Simulation summary

Formula	Space group	Theory	Remark	Result
Nb4CN3	Cmm2	PET-OMat-S (machine-learned potential)	without LO-TO splitting	top optical phonon 631 cm-1
MgPt6Cu	Fm-3m, no. 225	hybrid DFT (HSE06)	-	bulk modulus 221 GPa